With HSEsol, we obtain for the (0001) surface of magnesium orthovanadate (Mg3V2O8) in R-3m, no. 166 (4.6-Å-thick slab) an electron affinity (EA) of 2.88 eV.